DFT results

1. N(Si)2(Ga) dangling-bond defect near the interfaces of Si3N4 with the polar faces of Al0.25Ga0.75N, 1.4 Å on the a-Si3N4 side of interface 1, Al0.25Ga0.75N(0001) metal face: TASK (remark: one site in one model; one charge is only metastable; the glass itself may hold the carrier; the carrier is trapped on other atoms nearby; the same calculation in HSE06 missed its lab check) energy of the +1/0 transition level relative to the valence-band edge of Al0.25Ga0.75N 0.02 eV